* an N vacancy with added O near the interface of Si3N4 on the polar faces of Al0.25Ga0.75N, 1.4 Å into the amorphous Si3N4 from interface 2, the N face, (000-1), of Al0.25Ga0.75N against Si3N4: r²SCAN (remark: one site in one model; the same calculation in HSE06 missed its lab check) defect transition level (+1/-1) above E_V of Al0.25Ga0.75N 2.58 eV
* cubic La2O3 [Ia-3], Cu interstitial: r2SCAN with HSE06 band edges (remark: a lower state may be missing; the carriers may be the host's own) zero-phonon line energy E_ZPL for capture of an electron by the defect with charge +2 3.81 eV, structural relaxation energy after a defect of charge +2 captures an electron 0.98 eV, ⟨ħω⟩ (e⁻ capture, initial q = +2) 54 meV, lower limit on the Huang–Rhys factor for electron capture by a center of charge +2 18.1, classical nonradiative multiphonon (NMP) barrier for electron capture in charge state +2 2.05 eV, PL FWHM (300 K, electron capture, initial charge +2) 0.61 eV
* GaN, complex formed by Mg at the Ga position and Cd at the Ga position, net spin moment: 1 μB for charge -1, 0 μB for charge -2: r2SCAN + one-dimensional multiphonon theory with HSE06 coupling (remark: the pair isn't bound at some charges; from an extrapolated curve; other routes probably dominate; such values missed their lab check badly, and real capture can be far faster) σ_p(T = 300 K) for direct multiphonon capture of a hole at a defect of charge -2 3.3e-16 cm²
* defect-free CsCl-type NiAl, pulled perpendicular to (112) at 0 K, transverse strains and shear held at zero, in the smallest cell, which rules out slip: RPBE (remark: not checked against measurements) ideal tensile strength σ_max (peak normal stress) 23.6 GPa
* gas-phase dissociative ionization e⁻ + WO2H(OiPr) → WO2(OiPr) + H⁺ + 2 e⁻: CCSD(T)//ωB97X-D3(BJ) (remark: not checked against measurements; some of this molecule's thresholds have a large triples correction) thermochemical onset at 0 K 17.06 eV
* the reaction HCN* → CH* + N* on Mo/Si-terminated tetragonal MoSi2(110): RPBE//rev-vdW-DF2 (remark: not checked against measurements) surface reaction energy ΔE, each adsorbate in its own cell -1.07 eV
* MoH2(EtCp)2 adsorbed on Mo(110) precovered with 9.1 H per nm², in-plane cell area 1.75 nm²: rev-vdW-DF2 (remark: an adsorbate's ring lies on the surface, and has nearly left its metal) net QTAIM charge on the adsorbate -1.35 e, adsorption-induced work function shift Δφ -1.04 eV, upper end of the adsorbate's harmonic vibrational spectrum 3145 cm-1
* wurtzite ZnO [P63mc], Ag on Zn's site next to Al on Zn's site, charge +1, spin 1/2, about C1 symmetry, nucleus: O with 3 Zn at 1.94 to 1.99 Å and 1 Ag at 2.13 Å, 2.13 Å from the atom with the most spin: HSE06 spin-up minus spin-down p occupation in the atom's PAW sphere 0.085 electrons
* wurtzite AlN with Sr on 12.5% of the cation sites and Sn on 12.5% of the cation sites, stress-free, one quasi-random Al36Sr6Sn6N48 cell, uniform polarization reversal through the layered hexagonal structure: LDA (remark: not checked against measurements) polarization reversal barrier 238.0 meV per formula unit, E_reversed − E_initial (dopants fixed in place) -14.9 meV per formula unit, half the switched polarization along c 123.5 μC/cm2
* gas-phase dissociative electron attachment e⁻ + MnCp(CO)(PH3) → MnCp(CO)⁻ + PH3: ωB97M-V//ωB97X-D3(BJ) (remark: not checked against measurements; a ground state's spin is unsure; spin-contaminated) thermochemical onset at 0 K 0.08 eV
* H monomer on Au(111): transition-state theory on r2SCAN+rVV10 (remark: this method missed its lab check on barriers; only a scale, as the barrier is under 3 kT) site-to-site jump frequency per path along the easiest direction at 25 °C 1.6e+12 s⁻¹, site-to-site jump frequency per path along the easiest direction at 100 °C 2.3e+12 s⁻¹, site-to-site jump frequency per path along the easiest direction at 250 °C 3.7e+12 s⁻¹, site-to-site jump frequency per path along the easiest direction at 400 °C 4.7e+12 s⁻¹
* AlN(10-10) surface with every top-layer Al capped by one NH2 and every top-layer N capped by one H, reaction N-AlMe2* + NH2 → N-AlMe(NH2)* + Me (ligand's substitution by a radical; following N-H* + AlMe3 → N-AlMe2* + CH4; the grafted Al is bonded to one N and one NH2 of the surface), A = 0.93 nm² per surface cell: transition-state theory on rev-vdW-DF2//r2SCAN+rVV10 (remark: not checked against measurements) log k (base 10, s⁻¹) referenced to the adsorbed state, T = 300 °C 4.7, log k (base 10, s⁻¹) referenced to the adsorbed state, T = 400 °C 5.8
* ZrSiO4 [I4_1/amd], complex formed by a missing O atom and F at the O position, charge -2, spin 1/2, about Cs symmetry, nucleus: Zr with 6 O at 2.11 to 2.33 Å and 1 F at 2.26 Å, 3.38 Å from the atom with the most spin: HSE06 (remark: hardly checked against measurements for such a metal; the orbital term is left out, and may be large; the isotropic part lacks core polarization) ⁹¹Zr dipolar hyperfine term T (A∥ = a_iso + 2T) 0.87 MHz
* Si, complex formed by a substitutional Se dopant and a substitutional Al dopant, net spin moment: 0 μB for charge +1, 1 μB for charge 0: r²SCAN offset ΔQ of the potential energy curve minima for charge states +1 and 0 0.83 amu^½ Å, max. atomic displacement, +1/0 0.07 Å
* reaction Rh(acac)(cod)* + O* → Rh(CH3C(O)CHC(CH2)O)(cod)* + OH* on Rh(111) precovered with 5.1 O per nm², 1.57 nm² cell, acac: acetylacetonate, cod: 1,5-cyclooctadiene: r2SCAN+rVV10//rev-vdW-DF2 (remark: the same calculation in rev-vdW-DF2 missed its lab check on clean surfaces' barriers; the slab's lower magnetic state isn't used; the clean surface's cell may differ in width) E_TS(covered) − E_TS(clean), both relative to the gas phase 0.90 eV
* β-phase Si3N4(10-10) with 4.5 nm⁻² NH2 and 4.5 nm⁻² NH, with 4.5 nm⁻² NH2 exchanged for F, surface area of 1.32 nm² per cell: r2SCAN+rVV10 Q_Bader (mean, before modification) of surface Si that ends up bonded to 1 added F 3.21 e, mean QTAIM (Bader) atomic charge of surface Si in the modified surface, 1 added F attached 3.26 e, initial mean bond distance to back-bonded N neighbours, intact bonds, for surface Si that takes up 1 added F 1.733 Å, final mean length of surviving Si–N back bonds at surface Si coordinated by 1 added F 1.720 Å
* bond scission of adsorbed CCHCHCHCO that gives CCHCHCHC* and O* on platinum (111): r2SCAN+rVV10//rev-vdW-DF2 (remark: not checked against measurements) surface reaction energy ΔE, each adsorbate in its own cell 0.52 eV
* Lu-doped layered hexagonal GaN (33.3% of cation sites, layers held flat), film constrained in plane to the (0001) net of the wurtzite phase, equibiaxial strain -3%, alloy modeled by one Ga32Lu16N48 SQS: r2SCAN+rVV10 (remark: not checked against measurements) total energy relative to the wurtzite-structure film 467.4 meV per formula unit
* monoclinic HfO2 [P2_1/c], complex formed by W at the Hf position and Si at the Hf position, ground-state configuration in each charge state: HSE06 (remark: the supercell may bias an open shell's anisotropy; not checked against measurements) formation energy sensitivity to equibiaxial tensile strain in the (001) plane for the defect with charge 0, ∂E_form/∂ε 100 meV/%, slope of defect formation energy vs. axial tensile strain, uniaxial stress in the [100] direction, q = 0 -10 meV/%
* K atom dissolved interstitially in amorphous HfAl2O5, charge q = +1, average of all cells: RPA on r2SCAN's orbitals (remark: not checked against measurements; a learned potential made the glass; the glass settles at the lowest site, which raises the barrier; a lower path may be missing; from 1 of 2 cells) r2SCAN-referenced change in the barrier to diffuse 10 Å away from the lowest site 0.14 eV
* a-InZnO (In:Zn = 5:1), Zn atom (bonded to 4 O; 2.24 Å from the defect) at interstitial H (charge -1; as a hydroxyl; nearest metals Zn at 2.2 Å, In at 2.3 Å, In at 2.6 Å, In at 2.8 Å and In at 3.4 Å): LAK on r2SCAN geometries (remark: such values missed their lab check; a learned potential made the glass; it may ionize in a larger cell; metals trap two of the electrons, and in HSE06 such forms are almost never as stable as charge +1) C_Q (e²qQ/h) of ⁶⁷Zn -21.3 MHz
* a-In–Ga–Zn–O with cation ratio In:Ga:Zn = 3:1:1, O atom (bonded to 2 In and 1 Ga; 3.23 Å from the defect) at interstitial H (charge -1; as H on metal; nearest metals In at 1.9 Å, In at 2.2 Å, Ga at 2.8 Å, Zn at 2.9 Å and In at 2.9 Å): r²SCAN (remark: not checked against measurements; a learned potential made the glass; usually not the lowest form at this charge; without the cell's charged background, about 0.2 eV higher per unit of positive charge; with the core hole its sign may differ) initial-state O 1s binding energy relative to the average for oxygen in the defect-free film -0.30 eV, O 1s binding energy shift without final-state effects, relative to the same atom in the absence of the defect -0.01 eV
* Si52N56H16 model of Si-rich a-SiN:H with 13% hydrogen content, reaction Si-H + H2 → Si-H + H2 of one molecule with one Si-H bond, attacked site SiH_1N_1Si_2, representative 1.49 Å bond, leaving H bound to 1 Si: r2SCAN+rVV10 (remark: the glass is a bond-switching model; an exchange, so it measures only a rearrangement of the glass) ΔZPE of reaction (free gas + empty glass → reacted glass + gas-phase by-product) 0.00 eV
* rutile SnO2 [P42/mnm], interstitial Ar, in the lowest form on its migration path: HSE06 (remark: not checked against measurements) relaxation volume of the defect with charge 0 13.4 Å3